Calculated properties

EuAgAs in P6₃/mmc, No. 194 by SOGGA11 (remark: doubtful) -> density of states within about 0.4 eV of the Fermi level 2.413 states/eV per atom
ordered MnAl₀.₅Ga₀.₅ in P4/mmm, No. 123 by DFT-PBEsol -> formation energy -0.2 eV/atom
montroydite (mercury(II) oxide) by sX-LDA -> onset of strong absorption (10 per μm) 3.326 eV, reflectance at 589 nm 18.70 %, refractive index at 589 nm 2.524, extinction coefficient at 589 nm 0.000, refractive index at 193 nm 2.067, extinction coefficient at 193 nm 1.446 [measured: refractive index 2.5 (montroydite, at 589 nm)]
NaLiTa₂O₆ in R3, No. 146, superlattice with 1/1 periodicity by DFT-PBEsol -> electron effective mass 0.88 m_e
LaAuCuGaSn in P4/nmm, No. 129, superlattice with 1/1 periodicity by PET-OMat-S (machine-learned potential) -> formation energy -0.6 eV/atom
Ta₅VAu₂ in P4̄m2, No. 115 by DFT (r2SCAN) -> volume 17 Å³/atom
β-divanadium nitride by DFT (LDA) -> density of states within about 0.4 eV of the Fermi level 0.588 states/eV per atom
MgLa₂C₂ in I4/mmm, No. 139 by DFT (r2SCAN) -> formation energy 0.0 eV/atom
oP10-chromium tetraboride by DFT (r2SCAN) -> density of states within about 0.4 eV of the Fermi level 0.108 states/eV per atom
ordered Sc₀.₅In₀.₅N in P4̄m2, No. 115, superlattice with 1/1 periodicity by DFT (LDA) -> elastic Debye temperature 397.1 K
CdY3Al2 in P4/mmm by PET-OMat-S (machine-learned potential) -> elastic constant C44 58.18 GPa, highest zone-centre vibration of the computed cell 227.8 cm⁻¹, Poisson's ratio (Hill average) 0.286
Cr₂Co₂AlGa in Amm2, No. 38, superlattice with 1/1 periodicity by DFT-PBEsol -> formation energy -0.2 eV/atom